Calculated properties

PBE gives Li2Zn2GaSb (Pm) (-3.6% biaxial strain in the (001) plane) a calculated band gap of 0.0 eV.

r2SCAN+D3(BJ) gives AlB2N2P (No. 8) a lattice constant a of 12.96 Å, a lattice constant b of 2.948 Å, a lattice constant c of 8.715 Å, a density of 2.650 g/cm³, a mean distance to the nearest neighbour of 1.619 Å and a β of the conventional cell of 125.9 °.

LDA predicts that TiWO5 (No. 31) (in the HfWO5 lattice) has a mean distance to the nearest neighbour of 1.826 Å and a mean distance from the Ti site to its 5 nearest neighbours of 1.996 Å.

PET-OMat-S (machine-learned potential) predicts that MgZnSn4O10 (Amm2) (+2% biaxial strain in the (001) plane) has a volume of 14 Å³/atom.